1. Al2In3As2Sb3 (space group Cm, No. 8), +1% (001) biaxial strain: GGA-PBEsol volume 30 Å³/atom
2. GaNb2C (space group R3m, No. 160): r²SCAN+SOC formation energy -0.6 eV/atom
3. double perovskite MoMgBa2O6: r²SCAN mean electron effective mass 1.12 m_e
4. AgV3 (space group Pm-3m, No. 221): GGA-PBEsol computed band gap 0.0 eV